First-principles data

Formula	Space group	Case	Functional	Remark	Result
silver nickel oxide (Ag$_{2}$NiO$_{2}$)	#12	(11$\bar{2}$) surface plane, AgO termination above Ni	r2SCAN	-	work function 4.63 eV
Ca2SiF8	C2/m	(001) surface, ending in Ca over 3 F	r2SCAN	-	outer atoms move out from slab middle (Ca) -0.29 Å
Cs$_{2}$CrH$_{4}$F$_{10}$ (011) surface	#14	HF (out of CsH$_{2}$F) termination above HF$_{2}$, CsH (out of CsH$_{2}$F) and F	r2SCAN+U	-	filled surface states above valence top 0.19 eV; tensile surface stress averaged over directions 0.1 N/m
CuAsO$_{4}$	#12	O self-interstitial (O$_{i}$)	r2SCAN+rVV10 with HSE06 band edges	-	transition level above valence band (+1/0) 1.35 eV; transition level below conduction band (+1/0) 0.80 eV
sodium zinc phosphide (NaZnP)	#129	C incorporated on the P sublattice (C$_{P}$), at the allowed chemical potentials that minimize its formation energy	r2SCAN with HSE06 band edges	-	formation energy with Fermi level at valence band top (charge +1) 3.29 eV; formation energy with Fermi level at valence band top (charge 0) 2.97 eV; formation energy with Fermi level at valence band top (charge -1) 3.38 eV
Eu5Pb3	I4/mcm	(211) surface, ending in Eu over Eu and Eu	r2SCAN	-	tensile surface stress averaged over directions 0.9 N/m
Hf2ZrPt4Sb4	I-42m	Sb vacancy, site 4e at 0 0 0.27	r2SCAN with HSE06 band edges	-	transition level above valence band (0/-1) 0.59 eV; transition level below conduction band (0/-1) 0.87 eV; transition level above valence band (-1/-2) 1.17 eV; transition level below conduction band (-1/-2) 0.30 eV; transition level above valence band (-2/-3) 1.33 eV; transition level below conduction band (-2/-3) 0.14 eV
Ba$_{3}$Rh(CN)$_{3}$ (10$\bar{1}$0) surface	#176	N termination above Ba	r2SCAN	-	tensile surface stress averaged over directions 0.4 N/m
potassium dysprosium sulfide (KDyS$_{2}$)	#166	S vacancy (V$_{S}$)	r2SCAN+rVV10 with HSE06 band edges	further charges may be stable	zero phonon line (hole capture at charge +1) 1.80 eV; relaxation energy (hole capture at charge +1) 0.79 eV; mean phonon energy (hole capture at charge +1) 21 meV; lower bound on the Huang Rhys factor (hole capture at charge +1) 36.6; classical barrier to nonradiative capture (hole capture at charge +1) 0.33 eV; emission peak if radiative (hole capture at charge +1) 1.02 eV
Ag4SiO4	P42/n	interstitial Si	r2SCAN with HSE06 band edges	further charges may be stable	unpaired electrons (charge +4) 0.00; unpaired electrons (charge +3) 1; unpaired electrons (charge +2) 0.00; unpaired electrons (charge 0) 0.00
AlSnSbO$_{6}$	#163	F incorporated on the O sublattice (F$_{O}$)	r2SCAN with HSE06 band edges	-	transition level above valence band (+1/0) 3.53 eV; transition level below conduction band (+1/0) 0.03 eV
Nb$_{2}$NiSe$_{2}$S$_{4}$	#12	-	r2SCAN+rVV10	-	layer thickness between outermost nuclei 3.89 Å; layer spacing in the crystal 6.14 Å; shortest contact between layers 3.51 Å
CrVO4-type InPO$_{4}$	-	Zr incorporated on the In sublattice (Zr$_{In}$), at the allowed chemical potentials that minimize its formation energy	r2SCAN with HSE06 band edges	further charges may be stable	formation energy with Fermi level at valence band top (charge +1) -2.55 eV; formation energy with Fermi level at valence band top (charge 0) 1.03 eV
CoNb$_{2}$(P$_{2}$O$_{7}$)$_{3}$ (010) surface	#14	O termination above O, half a layer of O and O, from the bulk band edges	HSE06	-	electron affinity 6.53 eV
Sr2Cr3As2O2	I4/mmm	-	r2SCAN	-	computed band gap 0.00 eV
PdGeSeS2	C2/m	Pd on Ge's site	HSE06	-	transition level above valence band (0/-1) 0.86 eV; transition level below conduction band (0/-1) 1.18 eV; transition level above valence band (-1/-2) 1.79 eV; transition level below conduction band (-1/-2) 0.25 eV
wittichenite BiCu$_{3}$S$_{3}$	-	Cu vacancy (V$_{Cu}$), 4a position with (x, y, z) = (0.13, 0.36, 0.91)	HSE06	-	transition level above valence band (0/-1) 0.07 eV; transition level below conduction band (0/-1) 1.64 eV
TiSi$_{2}$O$_{6}$	#15	Ti vacancy (V$_{Ti}$)	HSE06	-	transition level above valence band (+2/+1) 0.40 eV; transition level below conduction band (+2/+1) 4.81 eV; transition level above valence band (-1/-2) 3.74 eV; transition level below conduction band (-1/-2) 1.48 eV; transition level above valence band (-2/-4) 3.95 eV; transition level below conduction band (-2/-4) 1.26 eV
thiospinel FeSc$_{2}$S$_{4}$ (111) surface	-	half a layer of Sc termination above Fe, from the bulk band edges	r2SCAN	-	electron affinity 3.99 eV
Y2C3	I-43d	dilute As solute	r2SCAN	it replaces C; with a chemical potential of -0.32 eV for the replaced atom	heat of solution from its element 0.32 eV
LiGaSi$_{2}$O$_{6}$ clinopyroxene	#15	Li-on-Ga antisite defect (Li$_{Ga}$)	r2SCAN with HSE06 band edges	The perfect crystal gains by a distortion that a defect or a carrier set off in another calculation, so it is probably unstable at 0 K, and these numbers are for the undistorted form	emission width at 300 K (electron capture at charge -1) 0.80 eV
strontium yttrium gallium telluride (Sr$_{2}$YGaTe$_{5}$)	#36	(010) surface plane, YTe termination above Te, from the bulk band edges	r2SCAN+rVV10	-	electron affinity 4.34 eV
MnFe3O5	Cmcm	(001) surface, ending in MnO over O, from the bulk band edges	r2SCAN+U	-	electron affinity 3.70 eV
sulvanite Cu3VS4	P-43m	Cu on V's site	HSE06	-	transition level above valence band (0/-1) 0.61 eV; transition level below conduction band (0/-1) 1.42 eV; transition level above valence band (-1/-2) 1.86 eV; transition level below conduction band (-1/-2) 0.17 eV
potassium zinc fluoride (K$_{3}$Zn$_{2}$F$_{7}$)	#139	(100) surface plane, K$_{3}$Zn$_{2}$F$_{7}$ termination above K$_{3}$Zn$_{2}$F$_{7}$	r2SCAN	-	computed gap at face 4.64 eV
tetragonal spinel CuCr$_{2}$O$_{4}$ (110) surface	-	Cu termination above 2 O, from the bulk band edges	r2SCAN	-	ionization energy 4.71 eV
Ca$_{3}$Ga$_{3}$Ge$_{3}$O$_{14}$ (10$\bar{1}$0) surface	#150	O termination above Ca	r2SCAN	-	tensile surface stress averaged over directions -1.0 N/m
YSeF	P21/m	interstitial Y	r2SCAN with HSE06 band edges	-	transition level above valence band (+3/+2) 1.30 eV; transition level below conduction band (+3/+2) 1.75 eV; transition level above valence band (+2/+1) 2.08 eV; transition level below conduction band (+2/+1) 0.97 eV; transition level above valence band (+1/0) 2.59 eV; transition level below conduction band (+1/0) 0.46 eV
intermetallic Ba$_{2}$MgGa$_{3}$Al$_{4}$ (100) surface	#115	BaGa$_{2}$Al$_{2}$ termination above BaMgGaAl$_{2}$	r2SCAN	-	work function 3.45 eV
zirconium germanide (ZrGe$_{2}$)	#63	dilute B incorporated on the Ge sublattice (B$_{Ge}$)	r2SCAN	with a chemical potential of -0.13 eV for the replaced atom	heat of solution from its element 0.70 eV
C$_{14}$H$_{20}$Cl$_{2}$N$_{2}$Na$_{2}$O$_{7}$S$_{2}$	#5	-	r2SCAN+rVV10	-	exfoliation energy 12.5 meV/Å²; exfoliation energy 9 meV/atom; layer ionisation energy 5.26 eV; layer electron affinity 1.48 eV
Sc$_{2}$Mg$_{2}$Ag$_{2}$AuZn (100) surface	#115	ScMgAgAu termination above ScMgAgZn and, on the other side, ScMgAgZn termination above ScMgAgAu	r2SCAN	-	mean surface energy 1.18 J/m²; mean tensile surface stress averaged over directions 0.9 N/m